Simulation summary

3C-SiC (F-43m, cubic), copper-on-silicon substitution, 3C polytype, charge +1, spin 1, about C3v symmetry, nucleus: Cu with 4 C at 2.00 to 2.03 Å, part of the defect and with the most spin
functional: DD-PBE0 on HSE06 geometries
remark: transition-metal guests' couplings missed their lab check; much of the isotropic part may be the PAW potential's error; the orbital term is left out, and may be large
isotropic ⁶³Cu hyperfine coupling a: -120 MHz

wurtzite ZnO, sulfur-on-oxygen substitution neighboring a copper-on-zinc substitution, charge 0, spin 1/2, about Cs symmetry, nucleus: Cu with 3 O at 1.91 to 2.12 Å and 1 S at 2.22 Å, part of the defect and with the most spin
functional: PBEsol on HSE06 geometries
remark: transition-metal guests' couplings missed their lab check; much of the isotropic part may be the PAW potential's error; the orbital term is left out, and may be large
isotropic ⁶³Cu hyperfine coupling a: -104 MHz

monoclinic HfO2, copper interstitial neighboring a silicon-on-hafnium substitution, charge 0, spin 1/2, about C1 symmetry, nucleus: Cu with 5 O at 2.02 to 2.23 Å, 1 Si at 2.16 Å and 2 Hf at 2.71 to 2.81 Å, part of the defect and with the most spin
functional: DD-PBE0 on HSE06 geometries
remark: transition-metal guests' couplings missed their lab check; much of the isotropic part may be the PAW potential's error; the orbital term is left out, and may be large
isotropic ⁶³Cu hyperfine coupling a: 433 MHz

diamond-cubic Ge (Fd-3m, cubic), substitutional copper, at the measured lattice, charge -2, spin 1/2, about Cs symmetry, nucleus: Cu with 4 Ge at 2.30 to 2.35 Å, part of the defect, 2.35 Å from the atom with the most spin
functional: HSE06
remark: transition-metal guests' couplings missed their lab check; probably depends on the cell's size; sensitive to the k-mesh; much of the isotropic part may be the PAW potential's error; rough, as it's sensitive to the k-mesh; the orbital term is left out, and may be large
isotropic ⁶³Cu hyperfine coupling a: -39.2 MHz